ordered Ge0.5Si0.5C (R3m, No. 160) (P = 1.5 GPa) was studied in GFN1-xTB (tight binding), where its average volume per atom equals 13 Å³ per atom.
Within SevenNet-0 (machine-learned potential), Zn3GaAlO6 (R3m, No. 160) (under uniaxial strain of +1.5% in the [0001] direction) is found to have a ΔE vs. the undeformed cell of 1.700 meV atom⁻¹ and a uniaxial stress (tension positive) of 3.255 GPa.
Within PBEsol, Fe6SnGe2Si3 (P3m1, No. 156) is found to have a total magnetic moment per atom of 0.5 Bohr magnetons per atom.
Cr2AlNbSe6 (R3, No. 146) (biaxially strained by +1.5% in the (0001) plane, cell otherwise fixed) was studied in revPBE, where its total magnetic moment per atom equals 0.4 Bohr magnetons per atom.
Within r2SCAN, K4Zr3V2O12 (P-3m1, No. 164) is found to have a maximum local spin moment of 1.130 Bohr magnetons.
AlBN2 (R3m) (+2% biaxial strain in the (0001) plane, other dimensions held) was studied in PBEsol (remark: doubtful), where its hole eff. mass (directional harmonic avg.) equals 0.654 m₀.
Within HSE06@PBE, Ge2As2Te5 (P-3m1, No. 164) (under uniaxial strain of +1.5% in the [11-20] direction) (remark: doubtful: the k-points may have missed a band edge, or a crossing of bands) is found to have a calculated band gap of 0.5 eV.
ottemannite Sn2S3 (+2.25% shear, axes [010] and [001]) was studied in rev-vdW-DF2, where its average nearest-neighbor distance equals 2.584 angstrom, its shortest S–X distance (X in the first shell) equals 2.524 angstrom and its distance from sulfur to the furthest atom in its first coordination sphere equals 2.795 angstrom.